## Hf<sub>2</sub>Ti<sub>2</sub>MoIr<sub>3</sub> (F222, No. 22)
MACE-MPA-0 (machine-learned potential) results
energy of mixing from Ti4MoIr3 and Hf4MoIr3 in the I4/mmm structure: 40.30 meV/atom